Simulation summary

germanium (100) surface (2×1) whose dimers each carry one hydrogen atom and one OH group, with all the groups on the same side of the row, surface Ge atom (bonded to O and 2 Ge, and to O of the adsorbate; 1.6 Å below the adsorbate-free surface's top heavy atom) beside reacted RuO4 (turned into HO4Ru (with H from the slab, on Ge)), coverage = 0.78/nm2 by HSE06 ΔSCF on r2SCAN+rVV10 geometries (remark: its lab check passed, but had no case like this; a 3p hole stands in for the 3d one; other products may be lower) -> E_B(Ge 3d5/2) (adsorbate-free surface E_vac = 0, calibrated to one experimental line) 35.01 eV, XPS chemical shift of Ge 3d5/2 from the substrate component 1.05 eV